First-principles data

| Compound | Space group | System | Theory | Density of states N(E) averaged over approximately EF ± 0.4 eV [states/eV per atom] |
|---|---|---|---|---|
| trigonal ordered Ga3.5Al0.5N3As | P3m1 | substitutional Si impurity at the Ga site (site 4 of 7), 1 in 21 | DFT-PBEsol | 0.153 |
| trigonal Ni2AuSe3 | P-3m1 | substitutional In impurity at the Au site, 1 in 6 | DFT-PBEsol | 0.326 |
| V2Al2B | Amm2 | - | TM | 0.610 |
| rhombohedral La8Ge3AsTe4 | R-3m | substitutional Se impurity at the Te site (site 2 of 2), 1 in 8 | DFT-PBEsol | 0.295 |